Calculated properties

the gas-phase dissociation GaCl(OH)2 → GaCl(OH) + OH / ωB97M-V//ωB97X-D3(BJ) (remark: not checked against measurements) / BDE at 0 K: 4.24 eV
gas-phase dissociation i-C4H10 → iBu + H, parent molecule: isobutane / PBE0-D3(BJ)//ωB97X-D3(BJ) (remark: not checked against measurements) / BDE at 0 K: 4.16 eV
gas-phase dissociation ZrCp2Cl2 → ZrCp2Cl + Cl / PBE0-D3(BJ)//ωB97X-D3(BJ) (remark: not checked against measurements) / BDE at 0 K: 4.32 eV
gas-phase dissociation Zr(NH2)3(NMe2) → Zr(NH2)3 + NMe2 / PBE0-D3(BJ)//ωB97X-D3(BJ) (remark: not checked against measurements) / BDE at 0 K: 3.58 eV
dissociation of SiHClBrI into SiHClI and Br in the gas phase / CCSD(T)//ωB97X-D3(BJ) (remark: not checked against measurements) / BDE at 0 K: 3.83 eV
the gas-phase dissociation GaMe2(SiCl3) → GaMe2 + SiCl3 / r2SCAN-D4//ωB97X-D3(BJ) (remark: not checked against measurements) / BDE at 0 K: 2.91 eV
the gas-phase dissociation P(SH) → P + SH / ωB97M-V//ωB97X-D3(BJ) (remark: not checked against measurements; a ground state's spin is unsure) / BDE at 0 K: 2.79 eV
gas-phase dissociation MoCp(CO)(NO) → MoCp(CO) + NO / B2GP-PLYP-D3(BJ)//ωB97X-D3(BJ) (remark: not checked against measurements; a ground state's spin is unsure; spin-contaminated) / BDE at 0 K: 3.90 eV
the gas-phase dissociation SiOI2 → SiI2 + O / r2SCAN-D4//ωB97X-D3(BJ) (remark: not checked against measurements) / BDE at 0 K: 5.64 eV
the gas-phase dissociation nPrCHO → CH2CH2CHO + CH3, parent molecule: butanal / B2GP-PLYP-D3(BJ)//ωB97X-D3(BJ) (remark: not checked against measurements) / BDE at 0 K: 3.67 eV
bond scission in a free Mo(C2H4) molecule yielding Mo and C2H4 / PBE0-D3(BJ)//ωB97X-D3(BJ) (remark: not checked against measurements) / BDE at 0 K: 0.88 eV
dissociation of OsOF into OsF and O in the gas phase / ωB97M-V//ωB97X-D3(BJ) (remark: not checked against measurements; includes a large, rough spin-orbit shift) / BDE at 0 K: 5.89 eV
gas-phase dissociation BCpCl2 → BCpCl + Cl / B2GP-PLYP-D3(BJ)//ωB97X-D3(BJ) (remark: not checked against measurements) / BDE at 0 K: 5.03 eV
dissociation of MoSCl2 into MoSCl and Cl in the gas phase / CCSD(T)//ωB97X-D3(BJ) (remark: not checked against measurements; some of this molecule's thresholds have a large triples correction) / BDE at 0 K: 4.10 eV
the gas-phase dissociation SiF2(NMe2) → SiF2 + NMe2 / r2SCAN-D4//ωB97X-D3(BJ) (remark: not checked against measurements) / BDE at 0 K: 2.17 eV
gas-phase dissociation IrCp(thf) → Ir(thf) + Cp, thf: tetrahydrofuran / B2GP-PLYP-D3(BJ)//ωB97X-D3(BJ) (remark: not checked against measurements; includes a large, rough spin-orbit shift; a ground state's spin is unsure) / BDE at 0 K: 3.73 eV
gas-phase dissociation GaEtCl → GaCl + C2H5 / PBE0-D3(BJ)//ωB97X-D3(BJ) (remark: not checked against measurements) / BDE at 0 K: 0.72 eV
the gas-phase dissociation InMe(iPr) → In(iPr) + CH3 / B2GP-PLYP-D3(BJ)//ωB97X-D3(BJ) (remark: not checked against measurements) / BDE at 0 K: 1.05 eV
vapor-phase Nb(SiH3)Cl4 splitting into neutral NbCl4 and SiH3 fragments / r2SCAN-D4//ωB97X-D3(BJ) (remark: not checked against measurements) / BDE at 0 K: 1.37 eV
gas-phase dissociation NEt3 → CH3CH2N(CH2)CH2CH3 + CH3, parent molecule: triethylamine / r2SCAN-D4//ωB97X-D3(BJ) (remark: not checked against measurements) / BDE at 0 K: 3.00 eV
dissociation of CF2Cl2 into CF2Cl and Cl in the gas phase / r2SCAN-D4//ωB97X-D3(BJ) (remark: not checked against measurements) / BDE at 0 K: 3.32 eV
gas-phase dissociation TiCl3(acac) → TiCl3 + acac, acac: acetylacetonato / ωB97M-V//ωB97X-D3(BJ) (remark: not checked against measurements) / BDE at 0 K: 3.59 eV
gas-phase dissociation SiMe3Et → SiMe3 + C2H5 / r2SCAN-D4//ωB97X-D3(BJ) (remark: not checked against measurements) / BDE at 0 K: 3.40 eV
dissociation of SOBr into SBr and O in the gas phase / CCSD(T)//ωB97X-D3(BJ) (remark: not checked against measurements) / BDE at 0 K: 4.57 eV
gas-phase dissociation Rh(MeCp) → Rh + MeCp / ωB97M-V//ωB97X-D3(BJ) (remark: not checked against measurements; a ground state's spin is unsure; an atom's spin-orbit lowering may be too small) / BDE at 0 K: 3.19 eV
the gas-phase dissociation RuHCl → RuH + Cl / ωB97M-V//ωB97X-D3(BJ) (remark: not checked against measurements; a ground state's spin is unsure) / BDE at 0 K: 3.46 eV
La–S bond in gas-phase LaS / ωB97M-V//ωB97X-D3(BJ) (remark: not checked against measurements; includes a large, rough spin-orbit shift; an atom's spin-orbit lowering may be too small) / BDE at 0 K: 5.61 eV
the gas-phase dissociation HfClBr2 → HfBr2 + Cl / CCSD(T)//ωB97X-D3(BJ) (remark: not checked against measurements) / BDE at 0 K: 5.11 eV
dissociation of ClO2F into ClO2 and F in the gas phase / PBE0-D3(BJ)//ωB97X-D3(BJ) (remark: not checked against measurements) / BDE at 0 K: 2.06 eV
dissociation of TiFCl into TiF and Cl in the gas phase / B2GP-PLYP-D3(BJ)//ωB97X-D3(BJ) (remark: not checked against measurements) / BDE at 0 K: 5.00 eV
the gas-phase dissociation PtBr2(CO) → PtBr2 + CO / r2SCAN-D4//ωB97X-D3(BJ) (remark: not checked against measurements) / BDE at 0 K: 1.81 eV
gas-phase dissociation SiCl2(OiPr) → SiCl(OiPr) + Cl / PBE0-D3(BJ)//ωB97X-D3(BJ) (remark: not checked against measurements) / BDE at 0 K: 2.86 eV